Q: What does DFT (r2SCAN) give for LaNi3Zn2 [#65]?
A: The density ρ is 8.091 g/cm³, the mean nearest-neighbour distance is 2.565 Å, the unit cell dimension a is 5.189 Å, the b-axis length is 8.669 Å, the unit-cell edge length c is 4.068 Å and the average distance from the Zn site to its 8 nearest neighbors is 2.547 Å.

Q: What does hybrid DFT (HSE06) give for SrCaAuSb [#216] (uniaxially strained by -0.75% along [100])?
A: The density ρ is 6.476 g/cm³, the mean nearest-neighbour distance is 3.321 Å, the shortest Sb–neighbor distance in the first coordination shell is 3.325 Å, the longest center-to-vertex distance in the Sb coordination polyhedron is 3.350 Å and the strain averaged over the two transverse directions is 0.222 %.

Task: estimate the DFT (r2SCAN) result for ZrPb3O8 [#21].
Answer: density ρ 7.454 g/cm³, mean nearest-neighbour distance 2.121 Å, unit cell dimension a 5.825 Å, b-axis length 11.04 Å, unit-cell edge length c 5.827 Å and mean interatomic distance between lead and its 6 nearest neighbouring atoms 2.172 Å

Q: What does DFT (r2SCAN) give for Nb4Mn [#87]?
A: The density ρ is 8.565 g/cm³, the mean nearest-neighbour distance is 2.706 Å, the unit cell dimension a is 7.217 Å, the unit-cell edge length c is 3.176 Å and the average distance from the Nb site to its 14 nearest neighbors is 2.972 Å.

Task: estimate the DFT (r2SCAN) result for Co2IrZn [#123].
Answer: density ρ 12.32 g/cm³, mean nearest-neighbour distance 2.574 Å, unit cell dimension a 3.640 Å, unit-cell edge length c 3.817 Å and average distance from the Co site to its 12 nearest neighbors 2.616 Å

Q: What does rVV10 give for At2Cl [C2]?
A: The density ρ is 6.343 g/cm³, the mean nearest-neighbour distance is 2.797 Å, the unit cell dimension a is 7.389 Å, the b-axis length is 4.767 Å, the unit-cell edge length c is 13.68 Å and the conventional unit cell angle β is 98.26 deg.

Q: What does DFT (PBEsol) give for Ba3W2N6 [#139]?
A: The density ρ is 8.024 g/cm³, the mean nearest-neighbour distance is 2.167 Å, the unit cell dimension a is 3.998 Å, the unit-cell edge length c is 22.36 Å and the mean radius of the first coordination shell around the barium site is 2.816 Å.

Task: estimate the DFT (r2SCAN) result for Ag2GeSSe2 [#36].
Answer: density ρ 5.424 g/cm³, mean nearest-neighbour distance 2.388 Å, unit cell dimension a 12.29 Å, b-axis length 7.231 Å, unit-cell edge length c 6.594 Å and average distance from the Ag site to its 4 nearest neighbors 2.639 Å

Q: What does DFT (r2SCAN) give for TaGe [#225]?
A: The density ρ is 11.79 g/cm³, the mean nearest-neighbour distance is 2.614 Å, the unit cell dimension a is 5.228 Å and the average distance from the Ge site to its 6 nearest neighbors is 2.614 Å.

Q: What does hybrid DFT (HSE06) give for K4ZnSb2 [#166]?
A: The density ρ is 2.535 g/cm³, the mean nearest-neighbour distance is 3.118 Å, the unit cell dimension a is 6.040 Å, the unit-cell edge length c is 28.93 Å and the mean radius of the first coordination shell around the potassium site is 3.679 Å.

Q: What does hybrid DFT (HSE06) give for NaKPdC2 [#156]?
A: The density ρ is 2.950 g/cm³, the mean nearest-neighbour distance is 2.049 Å, the unit cell dimension a is 4.879 Å, the unit-cell edge length c is 5.257 Å and the average distance from the Na site to its 12 nearest neighbors is 3.276 Å.

Task: estimate the r²SCAN+rVV10 result for TiSnPt2Se8 [P2/m].
Answer: density ρ 7.137 g/cm³, mean nearest-neighbour distance 2.542 Å, unit cell dimension a 6.368 Å, b-axis length 3.715 Å, unit-cell edge length c 11.69 Å and conventional unit cell angle β 90.21 deg

Task: estimate the DFT (PBEsol) result for MnInSn [#107].
Answer: density ρ 7.814 g/cm³, mean nearest-neighbour distance 2.846 Å, unit cell dimension a 3.146 Å, unit-cell edge length c 12.39 Å and average distance from the In site to its 14 nearest neighbors 3.265 Å

Task: estimate the DFT (r2SCAN) result for ordered HgS0.5Se0.25Te0.25 [#82].
Answer: density ρ 7.660 g/cm³, mean nearest-neighbour distance 2.622 Å, unit cell dimension a 6.158 Å, unit-cell edge length c 12.27 Å and average distance from the Hg site to its 4 nearest neighbors 2.666 Å

Q: What does DFT (PBEsol) give for RhPd [#187]?
A: The density ρ is 12.35 g/cm³, the mean nearest-neighbour distance is 2.710 Å, the unit cell dimension a is 2.710 Å, the unit-cell edge length c is 4.427 Å and the average distance from the Rh site to its 12 nearest neighbors is 2.710 Å.

Task: estimate the DFT (r2SCAN) result for MoP [#62].
Answer: density ρ 7.247 g/cm³, mean nearest-neighbour distance 2.456 Å, unit cell dimension a 5.729 Å, b-axis length 3.253 Å, unit-cell edge length c 6.243 Å and shortest distance between molybdenum and a neighbouring atom 2.456 Å
In experiments on MoP (P-6m2), the density is 7.271 g/cm³ (X-ray).

Q: What does DFT (r2SCAN) give for AsAlNP [#17]?
A: The density ρ is 3.696 g/cm³, the mean nearest-neighbour distance is 2.100 Å, the unit cell dimension a is 4.725 Å, the b-axis length is 5.353 Å, the unit-cell edge length c is 5.218 Å and the average distance from the As site to its 4 nearest neighbors is 2.366 Å.

Q: What does DFT (r2SCAN) give for ordered ScTlS0.5Se1.5 [#156]?
A: The density ρ is 6.285 g/cm³, the mean nearest-neighbour distance is 2.829 Å, the unit cell dimension a is 3.906 Å, the unit-cell edge length c is 15.35 Å and the average distance from the Sc site to its 6 nearest neighbors is 2.698 Å.

Task: estimate the hybrid DFT (HSE06) result for BaLu2O4 [Cmcm].
Answer: density ρ 8.672 g/cm³, mean nearest-neighbour distance 2.274 Å, unit cell dimension a 3.367 Å, b-axis length 11.11 Å, unit-cell edge length c 11.29 Å and average distance from the Lu site to its 6 nearest neighbors 2.273 Å

Task: estimate the r²SCAN+rVV10 result for Ge3Sc2SeTe5 [R3m].
Answer: density ρ 5.585 g/cm³, mean nearest-neighbour distance 2.788 Å, unit cell dimension a 4.031 Å, unit-cell edge length c 64.95 Å and average distance from the Sc site to its 6 nearest neighbors 2.913 Å

Q: What does hybrid DFT (HSE06) give for GaVO4 [#216]?
A: The density ρ is 2.320 g/cm³, the mean nearest-neighbour distance is 1.707 Å, the unit cell dimension a is 8.086 Å and the average distance from the Ga site to its 4 nearest neighbors is 1.817 Å.

Q: What does DFT (r2SCAN) give for ordered Hf0.25Ti0.75Sn2 [#89]?
A: The density ρ is 7.390 g/cm³, the mean nearest-neighbour distance is 2.882 Å, the unit cell dimension a is 6.965 Å, the unit-cell edge length c is 5.891 Å, the mean interatomic distance between hafnium and its 10 nearest neighbouring atoms is 2.958 Å and the mean interatomic distance between titanium and its 10 nearest neighbouring atoms is 2.908 Å.

Task: estimate the hybrid DFT (HSE06) result for BaCa3SbTe2Cl [#71].
Answer: density ρ 4.010 g/cm³, mean nearest-neighbour distance 3.125 Å, unit cell dimension a 6.304 Å, b-axis length 6.598 Å, unit-cell edge length c 13.34 Å and mean interatomic distance between barium and its 6 nearest neighbouring atoms 3.308 Å

Q: What does DFT (r2SCAN) give for ordered SbP0.5As1.5Ga [#25]?
A: The density ρ is 4.910 g/cm³, the mean nearest-neighbour distance is 2.519 Å, the unit cell dimension a is 4.025 Å, the b-axis length is 4.102 Å, the unit-cell edge length c is 13.09 Å and the average distance from the Sb site to its 4 nearest neighbors is 2.781 Å.

Task: estimate the DFT (r2SCAN) result for ordered Ga2BiAs0.5Sb0.5 [#156].
Answer: density ρ 6.430 g/cm³, mean nearest-neighbour distance 2.618 Å, unit cell dimension a 4.322 Å, unit-cell edge length c 14.27 Å and average distance from the Bi site to its 4 nearest neighbors 2.705 Å

Q: What does DFT (r2SCAN) give for Al2Ga2N2PAs [#42]?
A: The density ρ is 4.363 g/cm³, the mean nearest-neighbour distance is 2.082 Å, the unit cell dimension a is 7.034 Å, the b-axis length is 7.155 Å, the unit-cell edge length c is 9.901 Å and the mean interatomic distance between gallium and its 4 nearest neighbouring atoms is 2.194 Å.

Task: estimate the DFT (PBEsol) result for BaSi2 [C2/m].
Answer: density ρ 4.376 g/cm³, mean nearest-neighbour distance 2.736 Å, unit cell dimension a 12.15 Å, b-axis length 4.176 Å, unit-cell edge length c 7.171 Å and conventional unit cell angle β 126.2 deg
Measurements on BaSi2 (orthorhombic BaSi2 type, Pnma) find a density of 3.68 g/cm³.

Q: What does DFT (PBEsol) give for ordered Mg0.25Cd0.25Zn0.5 [#119]?
A: The density ρ is 6.389 g/cm³, the mean nearest-neighbour distance is 2.907 Å, the unit cell dimension a is 4.112 Å, the unit-cell edge length c is 8.223 Å and the average distance from the Cd site to its 12 nearest neighbors is 2.908 Å.

Task: estimate the DFT (r2SCAN) result for Cr8Al3C [#89].
Answer: density ρ 6.013 g/cm³, mean nearest-neighbour distance 2.271 Å, unit cell dimension a 5.485 Å, unit-cell edge length c 4.671 Å and average distance from the Cr site to its 12 nearest neighbors 2.620 Å

Q: What does DFT (r2SCAN) give for Ni3AuIn8 [#221]?
A: The density ρ is 8.665 g/cm³, the mean nearest-neighbour distance is 2.700 Å, the unit cell dimension a is 6.279 Å, the mean interatomic distance between gold and its 8 nearest neighbouring atoms is 2.807 Å and the mean interatomic distance between nickel and its 8 nearest neighbouring atoms is 2.691 Å.

Task: estimate the r²SCAN+D3(BJ) result for Y4O4I3Br [Cm].
Answer: density ρ 4.849 g/cm³, mean nearest-neighbour distance 2.537 Å, unit cell dimension a 19.53 Å, b-axis length 4.026 Å, unit-cell edge length c 7.675 Å and conventional unit cell angle β 92.72 deg

Q: What does DFT (PBEsol) give for Pb3SnTe4 [#65]?
A: The density ρ is 7.895 g/cm³, the mean nearest-neighbour distance is 3.186 Å, the unit cell dimension a is 9.064 Å, the b-axis length is 12.82 Å, the unit-cell edge length c is 4.528 Å and the average distance from the Sn site to its 6 nearest neighbors is 3.169 Å.